{"formula": "Li2AlGa2As", "sg": "P3m1, No. 156", "case": "(11-20) surface, 8.5 Å slab", "xc": "DFT (PBEsol)", "surface energy [J/m2]": 0.7}
{"formula": "HfMoN2", "sg": "P-6m2", "case": "(11-20) surface, 8.8 Å film", "xc": "DFT (PBEsol)", "surface energy [J/m2]": 2.4}
{"formula": "orthorhombic NiGe", "case": "(010) surface, 8.6 Å slab", "xc": "DFT (r2SCAN)", "surface energy [J/m2]": 1.6}
{"formula": "MgYTl", "sg": "P-62m, No. 189", "case": "(10-10) surface, 6.5 Å slab", "xc": "DFT (PBE)", "surface energy [J/m2]": 1.1}